DFT results

Within PBE+D3, CdZnNCl (space group R3m) (remark: doubtful: it includes the strain energy of another functional's geometry) is found to have a formation energy of -0.28 eV per atom.
Within LDA, orthorhombic ReMoNb2S8 (space group Pmm2, orthorhombic) (remark: doubtful: it includes the strain energy of another functional's geometry) is found to have a formation energy of -1.02 eV per atom.